| compound | space group | theory | difference between the lowest direct and fundamental band gaps (E_dir − Eg) in DD-r2SCANH [eV] |
|---|---|---|---|
| ilmenite-type zinc metagermanate | R-3 | DD-r²SCANH with spin-orbit coupling | 0.19 |
| ordered Mg0.5Cd0.5Te | Cmmm | DD-r²SCANH with spin-orbit coupling | 0.00 |